platinum(IV) sulfide, 2D sheet; GFN1-xTB (tight binding); calculated smallest direct gap: 1.569 eV
AlBiS3 in No. 161, under 0.5 GPa; GGA-PBEsol; calculated smallest direct gap: 1.770 eV
hafnium titanate in No. 13; HSE; calculated smallest direct gap: 5.034 eV
rutile ferrous fluoride; r²SCAN; calculated smallest direct gap: 1.212 eV